DFT results

Within r2SCAN, tetragonal Li₂Sn (space group I4/mmm, tetragonal) is found to have a magnetic moment of 0.00 μ_B/atom. cubic B₆Na (space group Pm-3m, cubic) was studied in r2SCAN, where its frequency of the highest optical mode at q = 0 neglecting LO–TO splitting equals 1316 cm-1, its minimum optical vibrational frequency equals 140 cm-1 and its vibrational frequency of sodium moving in phase with its own copies equals 120 cm-1. Within r2SCAN, cubic Ge₂N₄Sn (space group Fd-3m, cubic) is found to have a magnetic moment of 0.00 μ_B/atom. Within r2SCAN+rVV10, orthorhombic AsI₂In₃Se₂ (space group Imm2, orthorhombic) is found to have a crystallographic density Dx of 5.18 g/cm3, an energy relative to competing phases of 11 meV atom⁻¹ and an E_coh per atom of 2.99 eV per atom.